Computed values

Task: estimate the HSE06 result for GaAlP2 [C2/m].
Answer: shortest distance between two atoms 2.202 Å